According to PBEsol with a finer k-mesh on r²SCAN+rVV10 geometries, (001)-oriented polar orthorhombic Hf0.5Zr0.5O2 (space group Pca2_1) between short-circuited (110)-oriented niobium electrodes (single-domain ordered-alloy slab with 8 cation planes, bcc niobium strained to fit it, atomically abrupt interfaces, polarization measured from the cubic fluorite structure) (remark: the same calculation in HSE06 missed its lab check) has a φ_Bn at the interface where P points from the film into the electrode of 0.85 eV.

According to LDA on r²SCAN+rVV10 geometries, a shorted capacitor of polar (Pca21) Hf0.5Zr0.5O2 (001) between Ti-ended TiN(111) electrodes (8 cation planes thick, ordered alloy, rock-salt TiN strained to fit the film, abrupt single-domain model, polarization counted from cubic fluorite, with Ru in place of the metal of the electrode's first plane at its top interface, polarized away from the top interface) (remark: the same calculation in HSE06 missed its lab check; the film became distorted at an interface) has a Φ_n (P pointing away from the interface) of 1.10 eV, a φ_Bn at the interface where P points from the film into the electrode of 0.27 eV, a hole barrier Φ_h at the interface with negative bound polarization charge of 2.84 eV and a p-type SBH (polarization into the interface) of 3.68 eV.

According to TASK on r²SCAN+rVV10 geometries, a short-circuited capacitor of tetragonal P4mm PbZr0.5Ti0.5O3(001) with Ir-terminated IrAl(001) electrodes (17 cation planes thick, ending in (Zr,Ti)O2, ordered alloy, CsCl-type IrAl strained to fit the film, abrupt single-domain model) (remark: the same calculation in HSE06 missed its lab check; the electrode is strained by up to 5.7%; sensitive to the k-mesh; carriers spilled into the film in r2SCAN+rVV10, so barriers and fields reflect a pinned band edge, not the interface) has a Φ_n (P pointing away from the interface) of 1.39 eV, a φ_Bn at the interface where P points from the film into the electrode of -0.19 eV, a hole barrier Φ_h at the interface with negative bound polarization charge of 2.04 eV and a p-type SBH (polarization into the interface) of 3.62 eV.

According to RPBE on r²SCAN+rVV10 geometries, a shorted capacitor of tetragonal (P4mm) BaTiO3 (001) between Pt(001) electrodes (17 cation planes thick, ending in BaO, fcc Pt strained to fit the film, abrupt single-domain model, with La in place of all the outermost cations at its top interface, polarized away from the top interface, reached by spontaneous reversal from the opposite polarity) (remark: the same calculation in HSE06 missed its lab check) has a Φ_n (P pointing away from the interface) of 0.94 eV, a φ_Bn at the interface where P points from the film into the electrode of 1.04 eV, a hole barrier Φ_h at the interface with negative bound polarization charge of 0.97 eV and a p-type SBH (polarization into the interface) of 0.87 eV.

At the PBEsol on r²SCAN+rVV10 geometries level, a shorted BaTiO3-based FeCAP (P4mm phase, (001) orientation) with Al(001) electrodes (17 cation planes thick, ending in BaO, fcc Al strained to fit the film, started as one domain, polarity named as it started) (remark: the same calculation in HSE06 missed its lab check; the film split into two opposed domains, so its polarization and field are only means; an electrode reconstructed; sensitive to spin; carriers spilled into the film in r2SCAN+rVV10, so barriers and fields reflect a pinned band edge, not the interface; rough, as the potential in the film isn't linear) shows a Φ_n (P pointing away from the interface) of -0.41 eV, a φ_Bn at the interface where P points from the film into the electrode of -0.42 eV, a hole barrier Φ_h at the interface with negative bound polarization charge of 2.18 eV and a p-type SBH (polarization into the interface) of 2.20 eV.

At the RPBE on r²SCAN+rVV10 geometries level, a Pca2_1 Hf0.5Zr0.5O2(111) ferroelectric capacitor with Pt(111) electrodes under short-circuit boundary conditions (6 cation planes thick, ordered alloy, fcc Pt strained to fit the film, abrupt single-domain model, polarization counted from cubic fluorite, with 1 O added for each outermost cation at its top interface, polarized away from the top interface) (remark: the same calculation in HSE06 missed its lab check; an electrode reconstructed) shows a Φ_n (P pointing away from the interface) of 2.75 eV, a φ_Bn at the interface where P points from the film into the electrode of 2.17 eV, a hole barrier Φ_h at the interface with negative bound polarization charge of 1.36 eV and a p-type SBH (polarization into the interface) of 1.95 eV.

At the LDA on r²SCAN+rVV10 geometries level, a shorted capacitor of wurtzite Zn0.67Mg0.33O (0001) between B-ended TiB2(0001) electrodes (8 cation planes thick, ordered alloy with zigzag chains of the rarer cation, AlB2-type TiB2 strained to fit the film, abrupt single-domain model) (remark: the same calculation in HSE06 missed its lab check; the electrode is strained by up to 7.3%; an electrode reconstructed; carriers spilled into the film in r2SCAN+rVV10, so barriers and fields reflect a pinned band edge, not the interface) shows a Φ_n (P pointing away from the interface) of -1.15 eV, a φ_Bn at the interface where P points from the film into the electrode of 0.92 eV, a hole barrier Φ_h at the interface with negative bound polarization charge of 2.77 eV and a p-type SBH (polarization into the interface) of 0.70 eV.

At the r²SCAN+rVV10 level, a shorted capacitor of wurtzite Zn0.67Mg0.33O (0001) between Re(0001) electrodes (8 cation planes thick, ordered alloy with zigzag chains of the rarer cation, hcp Re strained to fit the film, single domain) (remark: the same calculation in HSE06 missed its lab check; an interface reacted; a band edge is near the Fermi level in r2SCAN+rVV10, so carriers may spill into the film) shows a Φ_n (P pointing away from the interface) of -0.40 eV, a φ_Bn at the interface where P points from the film into the electrode of 0.49 eV, a hole barrier Φ_h at the interface with negative bound polarization charge of 2.54 eV and a p-type SBH (polarization into the interface) of 1.65 eV.

According to LDA on r²SCAN+rVV10 geometries, a shorted capacitor of polar (Pca21) HfO2 (111) between V(111) electrodes (6 cation planes thick, bcc V strained to fit the film, abrupt single-domain model, polarization counted from cubic fluorite) (remark: the same calculation in HSE06 missed its lab check; an electrode reconstructed) has a Φ_n (P pointing away from the interface) of 1.02 eV, a φ_Bn at the interface where P points from the film into the electrode of 1.16 eV, a hole barrier Φ_h at the interface with negative bound polarization charge of 3.26 eV and a p-type SBH (polarization into the interface) of 3.11 eV.

At the HSE06 band edges on the r²SCAN+rVV10 line-up level, (001)-oriented polar orthorhombic Hf0.5Zr0.5O2 (space group Pca2_1) between short-circuited (110)-oriented molybdenum electrodes (8 cation planes, ordered alloy film, bcc Mo strained in-plane to the film, monodomain with abrupt interfaces, P from cubic fluorite, top electrode's first atomic layer swapped entirely for Pt, down-polarized (away from the top interface)) (remark: this method missed its lab check; an electrode reconstructed) shows a Φ_n (P pointing away from the interface) of 2.64 eV, a φ_Bn at the interface where P points from the film into the electrode of 1.92 eV, a hole barrier Φ_h at the interface with negative bound polarization charge of 3.09 eV and a p-type SBH (polarization into the interface) of 3.81 eV.

According to r²SCAN+rVV10, a wurtzite Al0.86B0.14N(0001) thin-film capacitor with its top and bottom Rh(111) electrodes shorted together (MFM stack with abrupt interfaces, single-domain FE of 8 cation layers, lower-fraction cation in ordered zigzag chains, FCC rhodium strained to the FE lattice) (remark: the same calculation in HSE06 missed its lab check) has a Φ_n (P pointing away from the interface) of 3.73 eV, a φ_Bn at the interface where P points from the film into the electrode of 2.82 eV, a hole barrier Φ_h at the interface with negative bound polarization charge of 1.32 eV and a p-type SBH (polarization into the interface) of 2.23 eV.

At the r²SCAN+rVV10 level, a short-circuited MoN(0001)/Zn0.67Mg0.33O(0001)/MoN(0001) capacitor with a wurtzite film and N-terminated electrodes (8 cation layers thick, ordered alloy with zigzag minority-cation chains, NiAs-type MoN strained to match the film, abrupt interfaces, single domain) (remark: the same calculation in HSE06 missed its lab check; an electrode reconstructed; carriers spilled into the film in r2SCAN+rVV10, so barriers and fields reflect a pinned band edge, not the interface) shows a Φ_n (P pointing away from the interface) of 2.24 eV, a φ_Bn at the interface where P points from the film into the electrode of 1.74 eV, a hole barrier Φ_h at the interface with negative bound polarization charge of -0.08 eV and a p-type SBH (polarization into the interface) of 0.43 eV.

At the spin-polarized r²SCAN+rVV10 on geometries relaxed without spin level, a short-circuited WN(0001)/Al0.86Sc0.14N(0001)/WN(0001) capacitor with a wurtzite film and N-terminated electrodes (8 cation layers thick, ordered alloy with zigzag minority-cation chains, NiAs-type WN strained to match the film, abrupt interfaces, single domain) (remark: the same calculation in HSE06 missed its lab check; an electrode reconstructed) shows a Φ_n (P pointing away from the interface) of 3.12 eV, a φ_Bn at the interface where P points from the film into the electrode of 3.39 eV, a hole barrier Φ_h at the interface with negative bound polarization charge of 0.81 eV and a p-type SBH (polarization into the interface) of 0.53 eV.

According to r²SCAN+rVV10, a shorted capacitor of wurtzite Al0.67Sc0.33N (0001) on W(110) and under Al(111) (8 cation planes thick, ordered alloy with zigzag chains of the rarer cation, bcc W and fcc Al strained to fit the film, abrupt single-domain model, polarized away from the top interface) (remark: the same calculation in HSE06 missed its lab check; an electrode reconstructed) has a Φ_n (P pointing away from the interface) of 1.00 eV, a φ_Bn at the interface where P points from the film into the electrode of 1.49 eV, a hole barrier Φ_h at the interface with negative bound polarization charge of 2.41 eV and a p-type SBH (polarization into the interface) of 1.92 eV.

At the TASK on r²SCAN+rVV10 geometries level, a short-circuited HfN(111)/ZrO2(001)/HfN(111) capacitor with a polar Pca2_1 film and Hf-terminated electrodes (8 cation monolayers, rocksalt HfN epitaxially strained to the ferroelectric, atomically sharp interfaces, monodomain, P referenced to the Fm-3m fluorite phase) (remark: the same calculation in HSE06 missed its lab check; a band edge is near the Fermi level in r2SCAN+rVV10, so carriers may spill into the film; electrons in the film probably pin an interface's barrier) shows a φ_Bn at the interface where P points from the film into the electrode of 0.04 eV.

According to PBEsol on r²SCAN+rVV10 geometries, a short-circuited MoN(0001)/Hf0.5Zr0.5O2(001)/MoN(0001) capacitor with a polar Pca2_1 film and Mo-terminated electrodes (monodomain ordered-alloy ferroelectric 8 cation layers thick, NiAs-type MoN constrained to its in-plane lattice, abrupt interfaces, polarization with respect to Fm-3m fluorite) (remark: the same calculation in HSE06 missed its lab check; the electrode is strained by up to 8.1%) has a Φ_n (P pointing away from the interface) of 1.03 eV, a φ_Bn at the interface where P points from the film into the electrode of 1.95 eV, a hole barrier Φ_h at the interface with negative bound polarization charge of 3.01 eV and a p-type SBH (polarization into the interface) of 2.10 eV.

According to TASK on r²SCAN+rVV10 geometries, a shorted capacitor of wurtzite Al0.67Sc0.33N (0001) between Mo(110) electrodes (8 cation planes thick, ordered alloy with zigzag chains of the rarer cation, bcc Mo strained to fit the film, abrupt single-domain model, with W in place of the metal of the electrode's first plane at its top interface, polarized away from the top interface) (remark: the same calculation in HSE06 missed its lab check) has a Φ_n (P pointing away from the interface) of 1.35 eV, a φ_Bn at the interface where P points from the film into the electrode of 1.79 eV, a hole barrier Φ_h at the interface with negative bound polarization charge of 2.63 eV and a p-type SBH (polarization into the interface) of 2.19 eV.

According to HSE06 band edges on the r²SCAN+rVV10 line-up, (111)-oriented polar orthorhombic HfO2 (space group Pca2_1) between short-circuited (0001)-oriented ruthenium electrodes (6 cation planes thick, hcp Ru strained to fit the film, abrupt single-domain model, polarization counted from cubic fluorite, with 1/2 O added for each outermost cation at its top interface, polarized toward the top interface) (remark: this method missed its lab check) has a Φ_n (P pointing away from the interface) of 2.64 eV, a φ_Bn at the interface where P points from the film into the electrode of 3.21 eV, a hole barrier Φ_h at the interface with negative bound polarization charge of 3.53 eV and a p-type SBH (polarization into the interface) of 2.96 eV.

According to r²SCAN+rVV10, a shorted capacitor of polar (Pca21) Hf0.5Zr0.5O2 (111) between Ir(111) electrodes (6 cation planes thick, ordered alloy, fcc Ir strained to fit the film, abrupt single-domain model, polarization counted from cubic fluorite, with 1/2 F added for each outermost cation at its top interface, polarized away from the top interface) (remark: the same calculation in HSE06 missed its lab check) has a Φ_n (P pointing away from the interface) of 2.35 eV, a φ_Bn at the interface where P points from the film into the electrode of 2.33 eV, a hole barrier Φ_h at the interface with negative bound polarization charge of 2.22 eV and a p-type SBH (polarization into the interface) of 2.25 eV.

According to r²SCAN+rVV10, a short-circuited TiN(111)/HfO2(001)/TiN(111) capacitor with a polar Pca2_1 film and Ti-terminated electrodes (8 cation planes thick, rock-salt TiN strained to fit the film, abrupt single-domain model, polarization counted from cubic fluorite, with 1 O added for each outermost cation at its top interface, polarized toward the top interface) (remark: the same calculation in HSE06 missed its lab check) has a Φ_n (P pointing away from the interface) of 1.11 eV, a φ_Bn at the interface where P points from the film into the electrode of 0.82 eV, a hole barrier Φ_h at the interface with negative bound polarization charge of 3.85 eV and a p-type SBH (polarization into the interface) of 4.14 eV.

According to r²SCAN+rVV10, a shorted capacitor of tetragonal (P4mm) BaTiO3 (001) between Ru(0001) electrodes (11 cation planes thick, ending in BaO, hcp Ru strained to fit the film, single domain) (remark: the same calculation in HSE06 missed its lab check; an interface reacted) has a Φ_n (P pointing away from the interface) of 0.54 eV, a φ_Bn at the interface where P points from the film into the electrode of 0.72 eV, a hole barrier Φ_h at the interface with negative bound polarization charge of 1.69 eV and a p-type SBH (polarization into the interface) of 1.51 eV.

At the PBEsol with a finer k-mesh on r²SCAN+rVV10 geometries level, a wurtzite GaN(0001) thin-film capacitor with its top and bottom V(110) electrodes shorted together (8-cation-layer film, bcc V coherently strained to the film, monodomain) (remark: the same calculation in HSE06 missed its lab check; an interface reacted; a band edge is near the Fermi level in r2SCAN+rVV10, so carriers may spill into the film; in GaN, electron barriers came out too high and hole barriers too low) shows a Φ_n (P pointing away from the interface) of -0.15 eV, a φ_Bn at the interface where P points from the film into the electrode of 0.90 eV, a hole barrier Φ_h at the interface with negative bound polarization charge of 2.03 eV and a p-type SBH (polarization into the interface) of 0.98 eV.

At the HSE06 band edges on the r²SCAN+rVV10 line-up level, (001)-oriented polar orthorhombic HfO2 (space group Pca2_1) between short-circuited (110)-oriented chromium electrodes (8 cation layers thick, bcc Cr strained to match the film, single domain with abrupt interfaces, polarization relative to cubic fluorite) (remark: this method missed its lab check; the electrode is strained by up to 5.4%; sensitive to spin) shows a Φ_n (P pointing away from the interface) of 2.10 eV, a φ_Bn at the interface where P points from the film into the electrode of 2.25 eV, a hole barrier Φ_h at the interface with negative bound polarization charge of 4.04 eV and a p-type SBH (polarization into the interface) of 3.90 eV.

According to PBEsol on r²SCAN+rVV10 geometries, a shorted capacitor of wurtzite AlN (0001) on Pt(111) and under Ti-ended TiN(111) (8 cation planes thick, fcc Pt and rock-salt TiN strained to fit the film, abrupt single-domain model, polarized toward the top interface) (remark: the same calculation in HSE06 missed its lab check; an electrode reconstructed) has a Φ_n (P pointing away from the interface) of 2.96 eV, a φ_Bn at the interface where P points from the film into the electrode of 2.15 eV, a hole barrier Φ_h at the interface with negative bound polarization charge of 1.24 eV and a p-type SBH (polarization into the interface) of 2.05 eV.

At the PBEsol on r²SCAN+rVV10 geometries level, a wurtzite AlN(0001) thin-film capacitor with its top and bottom Pt(111) electrodes shorted together (8 cation planes thick, fcc Pt strained to fit the film, abrupt single-domain model, with 1/3 H added for each outermost cation at its top interface, polarized away from the top interface) (remark: the same calculation in HSE06 missed its lab check; an electrode reconstructed) shows a Φ_n (P pointing away from the interface) of 2.88 eV, a φ_Bn at the interface where P points from the film into the electrode of 2.96 eV, a hole barrier Φ_h at the interface with negative bound polarization charge of 1.35 eV and a p-type SBH (polarization into the interface) of 1.26 eV.

According to PBEsol on r²SCAN+rVV10 geometries, a shorted capacitor of polar (Pca21) ZrO2 (001) on Ti-ended TiN(111) and under Mo(110) (8 cation planes thick, rock-salt TiN and bcc Mo strained to fit the film, abrupt single-domain model, polarization counted from cubic fluorite, polarized away from the top interface) (remark: the same calculation in HSE06 missed its lab check; a band edge is near the Fermi level in r2SCAN+rVV10, so carriers may spill into the film; electrons in the film probably pin an interface's barrier) has a Φ_n (P pointing away from the interface) of 1.12 eV, a φ_Bn at the interface where P points from the film into the electrode of 0.21 eV, a hole barrier Φ_h at the interface with negative bound polarization charge of 2.74 eV and a p-type SBH (polarization into the interface) of 3.65 eV.

According to spin-polarized r²SCAN+rVV10 on geometries relaxed without spin, tetragonal (P4mm) PbZr0.5Ti0.5O3(001) sandwiched between SrO-terminated SrVO3(001) electrodes under short-circuit conditions (17 cation layers thick, (Zr,Ti)O2-terminated, ordered alloy, cubic perovskite SrVO3 electrodes strained to the film, abrupt single-domain model) (remark: the same calculation in HSE06 missed its lab check; sensitive to spin; carriers spilled into the film in r2SCAN+rVV10, so barriers and fields reflect a pinned band edge, not the interface) has a Φ_n (P pointing away from the interface) of 1.77 eV, a φ_Bn at the interface where P points from the film into the electrode of -0.34 eV, a hole barrier Φ_h at the interface with negative bound polarization charge of 1.07 eV and a p-type SBH (polarization into the interface) of 3.18 eV.

According to HSE06 band edges on the r²SCAN+rVV10 line-up, a shorted capacitor of polar (Pca21) ZrO2 (001) between Ti(0001) electrodes (8 cation planes thick, hcp Ti strained to fit the film, abrupt single-domain model, polarization counted from cubic fluorite) (remark: this method missed its lab check; the film became distorted at an interface) has a φ_Bn at the interface where P points from the film into the electrode of 0.85 eV.